Computed values

| Crystal | Case | Method | Remark | Separation of the nickel atom from its closest neighbor [Å] |
|---|---|---|---|---|
| interstitial Ni in amorphous GeS₂ | charge +1, mean over cells' lowest sites | r2SCAN | this method missed its lab check; a learned potential made the glass; the guest binds to a flaw of the glass in some cells; charge or spin leaves the guest in some cells | 2.25 |